crystal & symmetry & system & method & result \\
\hline
Cs2(N3)I & I4/mmm & - & r2SCAN+rVV10 & density 4.09 g/cm³; energy above competing phases -5 meV/atom; cohesive energy 3.67 eV/atom \\
W₃ReC₄ & Pmm2 & - & r2SCAN & density 15.86 g/cm³; cohesive energy 7.86 eV/atom; states at Fermi level 0.152 per eV per atom \\
K2PbO2 & P-1 & - & r2SCAN & density 4.68 g/cm³; energy above competing phases -9 meV/atom; cohesive energy 3.44 eV/atom \\
lithium borocarbide & P6₃/mmc & - & HSE06+D3 & formation energy -0.5 eV per atom \\
CuSiAsTe & Pmn2₁ & - & r2SCAN & volume 23 Å³ per atom \\
LuAg₄Sc₃S₈ & R3m & - & HSE06 & computed band gap 2.3 eV \\
Zr2CS & R-3m & - & r2SCAN & mean surface energy of the equilibrium shape 1.37 J/m²; share of the equilibrium shape on its main form of face 84 %; flatness of the equilibrium shape 1.13; elongation of the equilibrium shape 1; sphericity of the equilibrium shape 0.84; formation energy of a 5 nm particle -1.292 eV per atom \\
Hf₃RhB₄ & Pmmm & element: Rh & r2SCAN & surface energy of the lowest termination of the easiest face 2.43 J/m²; work function of the lowest termination of the easiest face 3.53 eV; share of Rh in the easiest face as seen from above 0.00 % \\
CuZn₁₀GaS₁₂ & P3 & - & r2SCANh & computed band gap with spin-orbit coupling 2.72 eV; energy above competing phases 8 meV/atom \\
NiZnP (1 0 1) surface & P4/nmm & non-spin-polarized & r2SCAN & surface energy 0.9 J/m² \\
Se6S & C2 & - & r2SCAN & shear modulus 7 GPa; Young's modulus 18 GPa \\
CuInZr₂S₆ & P2₁/m & - & HSE06 & computed band gap 1.5 eV \\
Cs₃ZnCl₅ (1 0 0) surface & I4/mcm & - & r2SCAN & surface energy 0.1 J/m² \\
stannous fluoride & Pbcn & - & a fit to the RPA's screening (on r2SCAN's bands) & inverse range of the screening 1.15 Å⁻¹ \\
ThZrMn₁₈Co₂₀ & I4/m & - & r2SCAN & largest atomic moment 3.23 μB; magnetisation 1.91 T; size of the spin polarisation at Fermi level 98 %; lead of parallel spins over the best other order 47 meV per magnetic atom \\
Ca₅Ir₂ICl & Aea2 & - & r2SCAN & elongation of the equilibrium shape 1.01; flatness of the equilibrium shape 4.08; share of the equilibrium shape on its main form of face 65 %; mean surface energy of the equilibrium shape 0.30 J/m²; formation energy of a 5 nm particle -0.880 eV per atom; sphericity of the equilibrium shape 0.69 \\